With HSE06, we obtain for the point defect Va_Hf[0] (site 1 of 2) in Hf4GaC2Se (space group P-6m2) (32-atom supercell, referenced to the pure elements) (remark: doubtful: it includes the strain energy of another functional's geometry) a defect formation energy of 4.26 eV. Calculations on the point defect Va_Te[0] (next to 1 Ag and 3 Ga) in AgGaTe2 (silver gallium telluride) (space group R3m) (28-atom supercell, referenced to the pure elements) with r2SCAN yield a defect formation energy of 2.74 eV. Calculations on the point defect Va_Si[0] (site 5 of 6) in SnGe3Si6 (space group Cm) (30-atom supercell, referenced to the pure elements) with PET-OMat-S (machine-learned potential) yield a defect formation energy of 2.08 eV. Calculations on the point defect Ni_Au[0] in TbNi4Au (space group F-43m) (24-atom supercell, referenced to the pure elements) with PET-OMat-S (machine-learned potential) yield a defect formation energy of 1.13 eV. With r²SCAN+SOC, we obtain for a neutral Ga vacancy in Pt5GaP (space group P4/mmm) (28-atom cell, from the pure elements) (remark: doubtful: it includes the strain energy of another functional's geometry) a defect formation energy of 2.31 eV. Calculations on the point defect Va_Se[0] (site 1 of 2) in CdSn5Se6 (space group C2/m) (36-atom supercell, referenced to the pure elements) with MACE-MPA-0 (machine-learned potential) yield a defect formation energy of 1.45 eV. With SevenNet-0 (machine-learned potential), we obtain for the point defect Va_As[0] in UAsS (space group P4/nmm) (24-atom supercell, referenced to the pure elements) a defect formation energy of 1.13 eV. Calculations on the point defect Va_Se[0] (site 1 of 2) in HgZn2SeTe2 (space group P1) (24-atom supercell, referenced to the pure elements) with PET-OMat-S (machine-learned potential) yield a defect formation energy of 1.61 eV.